formula & symmetry & theory & calculated E$_g$ [eV] & lab value \\
\hline
Li3B3N4 & Pbcm & r2SCANh & 3.36 & - \\
monoclinic CrF$_2$ & No. 14 & HSE06 & 3.99 & - \\
orthorhombic CaNb$_2$O$_4$ & No. 58 & HSE06 & 1.99 & - \\
rhombohedral NiMnI$_2$ & No. 160 & HSE06 & 1.27 & - \\
orthorhombic NbVBC & No. 63 & r2SCAN & 0.00 & - \\
tetragonal Zr$_2$Al & No. 139 & PBE & 0.00 & Zr2Al (phase not stated): band gap = 0 eV (metallic, no gap) \\
Tl2HfCl6 & Fm-3m & r2SCAN+rVV10 & 4.31 & - \\
rhombohedral KMg$_2$GaF$_6$ & No. 160 & r2SCAN & 5.03 & - \\
trigonal Te$_2$Se & No. 156 & HSE06 & 0.69 & - \\
rhombohedral K$_2$CaSc$_2$S$_5$ & No. 160 & HSE06 & 1.68 & - \\
tetragonal Tl$_2$TeCl$_4$ & No. 139 & r2SCAN & 2.06 & - \\
trigonal KCrMo$_2$O$_8$ & No. 164 & r2SCAN & 2.44 & - \\